Calculated properties

[r2SCAN] a-InGaZnO₄ at a low density of 5.24 g/cm³, O atom (bonded to 4 In; 3.77 Å from the defect) at an O vacancy (charge +2; the missing O was bonded to 2 In and 2 Zn; nearest metals In at 2.0 Å, Zn at 2.2 Å, Zn at 2.3 Å, Ga at 3.4 Å and Ga at 3.8 Å) (remark: such values missed their lab check; a learned potential made the glass; includes a lasting rearrangement of the glass): ¹⁷O NMR quadrupolar coupling parameter C_Q = 1.50 MHz, asymmetry parameter of the nuclear quadrupole interaction = 0.87
[LAK on r2SCAN geometries] a-In–Ga–Zn–O with cation ratio In:Ga:Zn = 3:1:1, O atom (bonded to 2 In and 2 Ga; 3.04 Å from the defect) at interstitial H (charge +1; as a hydroxyl; nearest metals In at 2.6 Å, Zn at 2.7 Å, In at 2.7 Å, Ga at 2.7 Å and In at 2.8 Å) (remark: such values missed their lab check; a learned potential made the glass): ¹⁷O NMR quadrupolar coupling parameter C_Q = -2.18 MHz
[r2SCAN] a-In–Ga–Zn–O with cation ratio In:Ga:Zn = 2:2:1, O atom (bonded to 1 In, 1 Ga and 1 Zn; to 1 In, 1 Ga and 2 Zn without the defect; 3.99 Å from the defect) at interstitial H (charge +1; as a hydroxyl; nearest metals In at 2.4 Å, In at 2.6 Å, Ga at 2.7 Å, In at 3.1 Å and In at 3.3 Å) (remark: such values missed their lab check; a learned potential made the glass; includes a lasting rearrangement of the glass): ¹⁷O NMR quadrupolar coupling parameter C_Q = 3.36 MHz, asymmetry parameter of the nuclear quadrupole interaction = 0.79
[r2SCAN] a-In–Ga–Zn–O with cation ratio In:Ga:Zn = 1:3:2, O atom (bonded to 2 In and 1 Zn; 2.85 Å from the defect) at an O vacancy holding two H (charge +2; as one H on metal and a hydroxyl; the missing O was bonded to 2 Ga and 1 Zn; nearest metals Ga at 1.9 Å, Ga at 2.0 Å, Zn at 2.9 Å, Ga at 3.3 Å and Ga at 3.3 Å) (remark: such values missed their lab check; a learned potential made the glass): ¹⁷O NMR quadrupolar coupling parameter C_Q = 6.28 MHz, asymmetry parameter of the nuclear quadrupole interaction = 0.16